Calculated properties

Ni on Si's site near the interface of pseudomorphic Si0.75Ge0.25 on Si(001), 1.9 Å from interface 1 into the Si, bonded to 4 Si atoms | HSE (remark: one site in one model) | vertical charge transition level above the Si0.75Ge0.25 VBM (charge -1 → -2) 0.88 eV | relaxation energy after the vertical transition from charge -1 to -2 0.12 eV | vertical charge transition level above the Si0.75Ge0.25 VBM (charge -2 → -1) 0.64 eV | relaxation energy after the vertical transition from charge -2 to -1 0.12 eV | mass-weighted structural difference between the equilibrium geometries in charge states -1 and -2 1.8 amu^½ Å
silicon vacancy (V_Si) near the interface of SiO2 with (001)-oriented Si0.75Ge0.25 coherently strained to silicon, d_int = 7.8 Å in Si0.75Ge0.25 (interface #1), 1NN shell: 1 Ge, 3 Si | HSE (remark: one site in one model; one charge is only metastable; this method missed its lab check; includes rebonding) | vertical charge transition level above the Si0.75Ge0.25 VBM (charge +1 → 0) -0.01 eV | relaxation energy after the vertical transition from charge +1 to 0 0.15 eV | vertical charge transition level above the Si0.75Ge0.25 VBM (charge 0 → +1) -0.37 eV | relaxation energy after the vertical transition from charge 0 to +1 0.21 eV | mass-weighted structural difference between the equilibrium geometries in charge states +1 and 0 3.7 amu^½ Å